Simulation summary

crystal; space group; method; remark; lowest optical phonon at the zone centre (negative if imaginary) [cm⁻¹]
CaZn₂GaAl intermetallic; Imm2, orthorhombic; MACE-MPA-0 (machine-learned potential); -; 84.67
SrTiNiAs₂ (strontium titanium nickel arsenide); I4̄m2, tetragonal; PBEsol; -; 94.33
tin sesquiselenide; Pnma, orthorhombic; PBEsol; -; 22.82
MgZr₂Ti intermetallic; P4/mmm, tetragonal; MACE-MPA-0 (machine-learned potential); -; 103.3
MnCo3Ga2; Cmmm; SevenNet-0 (machine-learned potential); -; 87.96
Ta₄NbGe₃ (tantalum niobium germanide); I4/mcm, tetragonal; SevenNet-l3i5 (machine-learned potential); -; 63.11
Ca₃Sc₂HfAs₆ (calcium scandium hafnium arsenide); C2/m, monoclinic; PBEsol; -; 86.67
Pd₂NiSn₄ intermetallic; R3̄m, rhombohedral; MACE-MPA-0 (machine-learned potential); -; 61.67
Ni6In2SnSb; P-6m2; PET-OMat-S (machine-learned potential); -; 62.21
TiIrCoSi (titanium iridium cobalt silicide); F4̄3m, cubic; PBEsol; not the ground state; 172.1
Ta₅Nb₄Pd intermetallic; P4/mmm, tetragonal; SevenNet-0 (machine-learned potential); -; 27.40
V3W3N4; P4mm; PBEsol; -; 80.31
K₃Na₃Bi₂ intermetallic; P3m1, trigonal; PET-OMat-S (machine-learned potential); -; 30.12
CoPt₂Cu intermetallic; P4/mmm, tetragonal; PBEsol; -; 87.74
CaZnSn intermetallic; Pnma, orthorhombic; MACE-MPA-0 (machine-learned potential); -; 59.10
LaRu₂GeN; Cmcm, orthorhombic; PBEsol; -; 107.5